DFT results

When Ba₂AuAlO₄ (P4/mmm) is calculated with PBEsol, the theoretical band gap is 1.91 eV.